Mg2PdAl [P6_3/mmc, No. 194], (11-20) facet, t_film = 10.9 Å by hybrid DFT (HSE06) → work function 4.2 eV
Au4Ag5In [C2/m, No. 12], (1 0 0) facet, t_film = 14.5 Å by DFT (r2SCAN) (remark: doubtful: the k-mesh, or the interpolation on it, may be too coarse) → work function 4.4 eV
CeGa2 [P6/mmm, No. 191] by DFT (r2SCAN) → calculated band gap 0.0 eV; vs measured: band gap = 0 eV (AlB2 type, a metal, no gap)
TaNb5W [Cm] by PET-OMAD-S (machine-learned potential) → shear modulus (Hill average) 31.54 GPa, Young's modulus (Hill average) 88.98 GPa, highest zone-centre vibration of the computed cell 209.8 cm⁻¹, energy of mixing from Ta6W and Nb6W in the C2/m structure 4.019 meV/atom, Poisson's ratio (Hill average) 0.411, longitudinal speed of sound in a polycrystal 4.274 km/s
LiNi2Si [Fm-3m, No. 225], (1 1 0) facet, t_film = 5.8 Å by HISS (remark: doubtful: it includes the strain energy of another functional's geometry) → surface energy 1.4 J/m2
LaCoC [P2_1/c, No. 14], (0 1 0) facet, t_film = 9.4 Å by HSE12s+SOC → work function 2.6 eV
MgZnO2 [Pna21], (100) surface, 8.5 Å film by hybrid DFT (HSE06) → calculated band gap 3.7 eV; vs measured: Mg0.5Zn0.5O (alloy): band gap = 4.5 eV (film, metastable solid solution)
Y6RhIn2 [P-62m, No. 189], neutral In antisite on the Y site (InY) (14-fold site), 27-atom supercell, referenced to the pure elements by DFT (PBEsol) → defect formation energy -0.5 eV
TiPdAu6 [C2/m], Zn substituting for Pd, 1 in 4 by hybrid DFT (HSE06) → density of states within about 0.4 eV of the Fermi level 0.392 states/eV per atom
TiTaNi2Si4 [Pmm2] by MACE-MPA-0 (machine-learned potential) → elastic Debye temperature 431.2 K
CsKIn2Pb2 [P4mm, No. 99] by DFT (r2SCAN) (remark: doubtful) → density of states within about 0.4 eV of the Fermi level 0.191 states/eV per atom
Ba4PoI4 [C2/m, No. 12] by DFT (PBEsol) (remark: without LO-TO splitting) → top optical phonon 115 cm-1